DFT results

NaCl-type BaTe | PBEsol | theoretical band gap 1.5 eV
HfGeO4 [I41/a] | MS2 | elastic constant C33 352 GPa | elastic constant C44 81.8 GPa | elastic constant C66 105 GPa